Task: estimate the optB88-vdW//r2SCAN+rVV10 result for the reaction [C4H9S]* + ZnEt2 → Et* + [C4H9S]ZnEt (ZnEt2 = diethylzinc) at a full inhibitor layer of butanethiol (bound by BuSH + OH* → C4H9S* + H2O; 3.3 per nm²) on amorphous HfO2 film surface with an areal OH density of 6.7/nm² (A = 1.19 nm² per cell) (remark: not checked against measurements; one patch of a glass that a learned potential made).
Answer: reaction energy between isolated reactants and isolated products 1.03 eV

Task: estimate the transition-state theory on rev-vdW-DF2//r2SCAN+rVV10 result for tetrakis(dimethylamido)hafnium adsorbed on a full inhibitor layer of tris(dimethylamino)(methyl)silane (bound by SiMe(NMe2)3 → SiC5H15N2* + C2H6N*; 1.3 per nm²) on W(110) (clean surface) (at a gas pressure of 10 Pa, in a 1.48 nm² simulation cell) (remark: not checked against measurements; the inhibitors move aside, over an unknown barrier; with estimated vibrations).
Answer: log10 of the equilibrium fractional coverage by the intact molecule at 250 °C, ignoring reactions -8.4

Q: What does rev-vdW-DF2//r2SCAN+rVV10 give for the reaction N-H* + Hf(OtBu)4 → N-Hf(OtBu)3* + tBuOH (Hf(OtBu)4 = tetrakis(tert-butoxo)hafnium) on TiN(111) with NH adsorbed at full coverage in the would-be N positions of the next layer (A = 1.47 nm² per cell) (remark: not checked against measurements; the gaseous product is hardly bound there)?
A: The final-state energy with products adsorbed, relative to reactants at infinite separation is -0.31 eV.

Task: estimate the HSE06-D3(BJ)//r2SCAN+rVV10 result for the reaction Ru(acac)(CO)2* + H2 → RuH(CO)2* + Hacac on amorphous Ta2O5 with 4.7 OH per nm², carrying the product of O-H* + Ru(acac)2(CO)2 → O-Ru(acac)(CO)2* + Hacac (A = 1.27 nm² per cell) (remark: not checked against measurements; one patch of a glass that a learned potential made; the precursor's own reaction is doubtful; the reference surface relaxed to a lower form; the slab has a lower form).
Answer: final-state energy with products adsorbed, relative to reactants at infinite separation 0.08 eV, reaction energy between isolated reactants and isolated products 0.83 eV and desorption energy of the gaseous by-product 0.75 eV

Task: estimate the ωB97M-V//r2SCAN+rVV10 result for the reaction Ru(EtCp)* + H2 → RuH(EtCp)* + H* (with that H on an atom that held the fragment) on β-Si3N4(0001) with 6.0 OH and 6.0 NH per nm², carrying the product of O-H* + Ru(EtCp)(dmpd) → O-Ru(EtCp)* + Hdmpd (A = 1.50 nm² per cell) (remark: not checked against measurements; the reference surface relaxed to a lower form; the slab has a lower form).
Answer: apparent barrier (transition state vs. separated reactants) 0.76 eV and final-state energy with products adsorbed, relative to reactants at infinite separation -0.07 eV

Q: What does transition-state theory on r2SCAN+rVV10 give for the reaction Mo(NtBu)2(NMe2)* + H2 → MoH(NtBu)2* + HNMe2 on hydroxylated monoclinic ZrO2(-111), with 4.5 bridging OH per nm², carrying the product of O-H* + Mo(NtBu)2(NMe2)2 → O-Mo(NtBu)2(NMe2)* + HNMe2 (1.33 nm² cell, gas at 10 Pa) (remark: not checked against measurements)?
A: The lg(r_net / s⁻¹) per site, competing pathways excluded, T = 150 °C is -16.5, the lg(r_net / s⁻¹) per site, competing pathways excluded, T = 250 °C is -12.8, the lg(r_net / s⁻¹) per site, competing pathways excluded, T = 350 °C is -10.3 and the lg(r_net / s⁻¹) per site, competing pathways excluded, T = 450 °C is -8.6.

Q: What does transition-state theory on rev-vdW-DF2//r2SCAN+rVV10 give for the reaction [C4H9S]* + Si(OH)(OtBu)3 → OH* + [C4H9S]Si(OtBu)3 (Si(OH)(OtBu)3 = tris(tert-butoxy)(hydroxy)silane) at a full inhibitor layer of butanethiol (bound by BuSH → C4H9S* + ½ H2; 5.7 per nm²) on bare Ru(0001) (1.57 nm² cell, gas at 10 Pa) (remark: not checked against measurements; a surface atom is drawn up, over an unknown barrier; an inhibitor lifts off the surface, over an unknown barrier; from a constrained structure, not a true saddle; its electronic state is in doubt; the final products' energy is unknown; with estimated vibrations)?
A: The lg(r_net / s⁻¹) per site, competing pathways excluded, T = 150 °C is -91.0, the lg(r_net / s⁻¹) per site, competing pathways excluded, T = 250 °C is -74.1 and the lg(r_net / s⁻¹) per site, competing pathways excluded, T = 350 °C is -62.5.

Task: estimate the transition-state theory on r2SCAN+rVV10 result for the reaction O-[C3H9Si]* + CoCp(CO)2 → O-Co(CO)2* + [C3H9Si]C5H5 (CoCp(CO)2 = dicarbonyl(cyclopentadienyl)cobalt) at a full inhibitor layer of (dimethylamino)trimethylsilane (bound by SiMe3(NMe2) + H* → SiC3H9* + C2H7N; 2.8 per nm²), less one molecule per cell, on amorphous SiO2 film surface with an areal OH density of 4.1/nm² (at a gas pressure of 10 Pa, in a 1.45 nm² simulation cell) (remark: not checked against measurements; from a constrained structure, not a true saddle; one patch of a glass that a learned potential made; the slab has a lower form; with estimated vibrations).
Answer: log10 of the frequency factor for reaction of the adsorbed molecule in s⁻¹ at 250 °C 12.8 and log10 k_fwd (k_fwd in s⁻¹, adsorbed reactant) at 250 °C -25.6

Task: estimate the HSE06-D3(BJ)//r2SCAN+rVV10 result for the reaction N-H* + MoO2Cl2 → N-MoO2Cl* + HCl on Si(100)-(2×1) surface with one NH2 and one H per dimer and all NH2 groups aligned on one side of the row (A = 1.18 nm² per cell) (remark: not checked against measurements; the adsorbed by-product has given its proton to another atom).
Answer: final-state energy with products adsorbed, relative to reactants at infinite separation -1.15 eV and desorption energy of the gaseous by-product 0.93 eV

Q: What does transition-state theory on rev-vdW-DF2//r2SCAN+rVV10 give for RuO4 adsorbed on hydroxylated rutile SnO2(110), with 4.7 terminal OH and 4.7 bridging OH per nm² (at a gas pressure of 10 Pa, in a 1.29 nm² simulation cell) (remark: not checked against measurements; sensitive to the slab's thickness)?
A: The log10 of the equilibrium fractional coverage by the intact molecule at 250 °C, ignoring reactions is -8.8.

Task: estimate the optB88-vdW//r2SCAN+rVV10 result for the reaction RuCp2 → Ru(C5H5)* + C5H5* (RuCp2 = bis(cyclopentadienyl)ruthenium) on amorphous InGaZnO4 film surface with an areal OH density of 6.9/nm² (A = 1.16 nm² per cell) (remark: r2SCAN+rVV10 missed its lab check on barriers; one patch of a glass that a learned potential made; other bonds change too; the saddle may be that of another motion; the slab has a lower form).
Answer: energy barrier with respect to the adsorbed state 2.42 eV and apparent barrier (transition state vs. separated reactants) 1.35 eV

Q: What does rev-vdW-DF2//r2SCAN+rVV10 give for the reaction C4H9S* → C4H9* + S* at a full inhibitor layer of butanethiol (bound by BuSH → C4H9S* + ½ H2; 5.9 per nm²) on Cu(100) (clean surface) (A = 1.01 nm² per cell) (remark: r2SCAN+rVV10 missed its lab check on layers' densities and losses)?
A: The activation energy (E_act) is 0.89 eV.

Task: estimate the transition-state theory on HSE06-D3(BJ)//r2SCAN+rVV10 result for the reaction [C4H9O3P]H* + MoCl5 → [C4H9O3P]MoCl4* + HCl at a full inhibitor layer of butylphosphonic acid (bound by BuPO3H2 → PC4H10O3* + H*; 2.8 per nm²) on wurtzite CoO(0001) with 5.7 bridging OH per nm² (a model of native cobalt oxide) (at a gas pressure of 10 Pa, in a 1.40 nm² simulation cell) (remark: not checked against measurements; a chelated product may be lower; an unconfirmed saddle; its electronic state is in doubt; with estimated vibrations).
Answer: log10 of the rate constant of the reverse reaction in s⁻¹ at 400 °C 12.5

Q: What does transition-state theory on rev-vdW-DF2//r2SCAN+rVV10 give for AlCl3 adsorbed on a full inhibitor layer of butanethiol (bound by BuSH → C4H9S* + ½ H2; 5.9 per nm²) on Mo(110) (clean surface) (at a gas pressure of 10 Pa, in a 1.54 nm² simulation cell) (remark: not checked against measurements; with estimated vibrations)?
A: The log10 of the equilibrium fractional coverage by the intact molecule at 250 °C, ignoring reactions is -8.8.

Q: What does transition-state theory on r2SCAN+rVV10 give for the reaction O-[C6H11]* + Ru(EtCp)2 → O-Ru(EtCp)* + [C6H11]EtCp (Ru(EtCp)2 = bis(ethylcyclopentadienyl)ruthenium) at a full inhibitor layer of 3-hexyne (bound by hexyne + H* → C6H11*; 2.7 per nm²) on amorphous WO3 surface bearing 4.1 OH groups per square nanometer, a model of the native oxide on W metal (at a gas pressure of 10 Pa, in a 1.46 nm² simulation cell) (remark: not checked against measurements; a surface atom is drawn up, over an unknown barrier; from a constrained structure, not a true saddle; one patch of a glass that a learned potential made; with estimated vibrations)?
A: The log10 of the frequency factor for reaction of the adsorbed molecule in s⁻¹ at 250 °C is 13.2.

Q: What does r2SCAN+rVV10 give for the reaction Ge-H* + MoOCl4 → Ge-Cl* + MoHOCl3 on Si0.5Ge0.5(100)-(2×1) slab with one H adsorbed on each atom of the surface dimers (A = 1.22 nm² per cell) (remark: one random arrangement of the alloy)?
A: The dTS(Ge–Cl) of the bond formed in the reaction is 2.41 Å, the dTS(Mo–H) of the bond formed in the reaction is 1.78 Å, the dTS(Ge–H) of the bond cleaved in the reaction is 1.90 Å and the lower bound on ν_imag of the transition state is 60 cm^-1.